When cubic perovskite strontium zirconate is calculated with DFT-LDA (remark: doubtful), the hole effective mass (harmonic mean over directions) is 1.253 m_e.